First-principles data

* unsupported 5-cation-layer (111) slab cleaved from ferroelectric o-HfO2 (Pca21), polar axis c, with 3 HCl taken up on each face per 45 Å² cell: r2SCAN+rVV10 (remark: not checked against measurements; includes the effect of the field from its faces' net charge) slab energy in excess of the bulk crystal and free HCl at 0 K, divided by the total area of both surfaces 0.119 J/m²